GGA-PBE gives Ti2NiAs (R3m) a volume of 16.0 Å³/atom.

r2SCAN+U predicts that Ba2MnNbO6 (I4/mmm) has a density of 6.39 g/cm³ and an energy above competing phases of 2 meV/atom.